WAl (I41/amd)
functional: HSE
remark: doubtful: it includes the strain energy of another functional's geometry
ΔE relative to P4/nmm: 66.06 meV atom⁻¹

tetragonal CsRbTe (P4_2/mmc)
functional: DFT-LDA
remark: doubtful: it includes the strain energy of another functional's geometry
ΔE relative to P4/nmm: 9.48 meV atom⁻¹